With RPBE, we obtain for the (001) facet of Ca-Hg-In compound Ca2Hg5In (Amm2) (remark: relaxed again to a volume 14% larger than its try's) an adsorption energy of O by RPBE of -0.14 eV, an adsorption energy of CO by RPBE of -0.34 eV and an adsorption energy of O less that of CO by RPBE of 0.20 eV.
Calculations on lanthanum rhodium telluride (La5RhTe4) (C2/m) with r2SCAN+rVV10 yield a formation energy of -1.60 eV per atom.
With DFT (r2SCAN), we obtain for HoNi4Tl (F-43m) (remark: 4f moments left out) a magnetic moment of 0.00 μB per atom.
Calculations on the (001) facet of W-Pt compound WPt3 (C2/m) (slab: large) with DFT (r2SCAN) yield an adsorption energy of H by r2SCAN of -0.36 eV, an adsorption energy of OH by r2SCAN of 0.85 eV and an adsorption energy of H less that of OH by r2SCAN of -1.21 eV.
Calculations on the (001) facet of barium iridium gallium germanide (BaIr2Ga4Ge) (I4/mcm) with DFT (r2SCAN) (remark: perhaps lowered by a distortion) yield a surface energy of 0.74 J/m².
Calculations on ordered Rb0.25Na0.25Li1.5Si2O5 (P1) with hybrid DFT (HSE06) yield a calculated band gap of 5.87 eV.
Calculations on the (10-2) facet of lanthanum tantalum vanadium oxide (LaTa2VO9) (P21) (on: anion) with DFT (r2SCAN) yield an adsorption energy of H on an anion of -0.97 eV.
With DFT (r2SCAN), we obtain for Bi3GeMoO12V(10-1) surface (P2) a surface energy of 0.82 J/m².
Calculations on Ni8Ge7Si (Pm) with DFT (r2SCAN) yield a calculated band gap of 0.00 eV.
Calculations on Cs2PtTe2S (C2/m) with r2SCAN+rVV10 yield a density of 5.51 g/cm³, an energy above competing phases of 63 meV/atom and a cohesive energy of 3.51 eV/atom.
Calculations on a neutral vacant O site in strontium thorium oxide (SrThO3) (R3c) (O-rich) with DFT (r2SCAN) yield a formation energy of 6.87 eV.
Calculations on BO4W (I41/amd) with r2SCAN+U yield a formation energy of -2.31 eV per atom.